Simulation summary

[GGA-PBEsol] Sc2FeCo3 (space group R-3m), +0.8% biaxial strain in the (0001) plane: density of states within about 0.2 eV of the Fermi level = 1.163 states/eV per atom, spin polarisation near the Fermi level = -20.47 %, largest spin moment on one atom = 1.958 μB, magnetocrystalline anisotropy (positive for an easy axis) = -0.084 meV/atom, magnetocrystalline anisotropy per volume (positive for an easy axis) = -1.015 MJ/m³, orbital moment of the most magnetic element = 0.041 μB
[MS-B86bl] ScTaCoSi2 (space group C2/m), +2% biaxial strain in the (010) plane, other dimensions held: density of states within about 0.2 eV of the Fermi level = 0.650 states/eV per atom